[r²SCAN+rVV10] tin ditelluride (P63mc, hexagonal), -3% uniaxial strain along [0001] (remark: doubtful): density of states within about 0.2 eV of the Fermi level = 0.351 states/eV per atom
[DFT (r2SCAN)] TiCo5Pt4 (P4/mmm): density of states within about 0.2 eV of the Fermi level = 0.785 states/eV per atom, spin polarisation near the Fermi level = -62.54 %, largest spin moment on one atom = 2.121 μB
[optB86b-vdW] TiNi2Ga (P4/mmm, tetragonal), -0.8% biaxial strain in the (001) plane: density of states within about 0.2 eV of the Fermi level = 0.817 states/eV per atom, mean Fermi velocity = 2.819 10⁵ m/s
[DFT-PBEsol] Ta2Nb2C5 (Cm, monoclinic): density of states within about 0.2 eV of the Fermi level = 0.410 states/eV per atom
[OFR2] Ni3Ga (Fm-3m, cubic): density of states within about 0.2 eV of the Fermi level = 0.784 states/eV per atom, mean Fermi velocity = 3.032 10⁵ m/s
[WC] Hf2OsIn (P4/mmm) (remark: doubtful): density of states within about 0.2 eV of the Fermi level = 0.680 states/eV per atom, mean Fermi velocity = 3.018 10⁵ m/s
[DFT (r2SCAN)] TiMo3 (Fm-3m, cubic), +1% biaxial strain in the (111) plane: density of states within about 0.2 eV of the Fermi level = 0.788 states/eV per atom, mean Fermi velocity = 5.668 10⁵ m/s, energy relative to the unstrained cell = 2.196 meV/atom, mean in-plane stress, positive in tension = 2.557 GPa
[DFT-PBEsol] D0a NbPt3: density of states within about 0.2 eV of the Fermi level = 0.599 states/eV per atom
[DFT (r2SCAN)] Ta2Rh2In (I4/mmm, tetragonal): density of states within about 0.2 eV of the Fermi level = 0.682 states/eV per atom
[OFR2] Nb5Mn4Ru (P4/mmm, tetragonal), +3% biaxial strain in the (001) plane (remark: doubtful: the average over energy may be far from the value at the Fermi level itself, and can even change the other way): density of states within about 0.2 eV of the Fermi level = 0.505 states/eV per atom
[WC] Al3PAs2 (P-3m1) (remark: doubtful): density of states within about 0.2 eV of the Fermi level = 0.369 states/eV per atom
[DFT (LDA)] PbSiCSn (Pmm2, orthorhombic), on the lattice of GeSiCSn: density of states within about 0.2 eV of the Fermi level = 0.239 states/eV per atom
[DFT (r2SCAN)] MoCoCu2 (P4/mmm, tetragonal), on the lattice of MoCoNi2: density of states within about 0.2 eV of the Fermi level = 1.001 states/eV per atom, mean Fermi velocity = 2.411 10⁵ m/s, spin polarisation near the Fermi level = 28.85 %, largest spin moment on one atom = 1.740 μB
[r²SCAN+rVV10] PtNi7 (P-6m2), +2.4% biaxial strain in the (0001) plane: density of states within about 0.2 eV of the Fermi level = 1.418 states/eV per atom, spin polarisation near the Fermi level = -78.75 %, largest spin moment on one atom = 0.840 μB
[DFT (r2SCAN)] MgVF6 (R-3, rhombohedral): density of states within about 0.2 eV of the Fermi level = 0.671 states/eV per atom, spin polarisation near the Fermi level = 100 %, largest spin moment on one atom = 0.997 μB
[DFT (LDA)] Ta3WC4 (Pm-3m, cubic): density of states within about 0.2 eV of the Fermi level = 0.358 states/eV per atom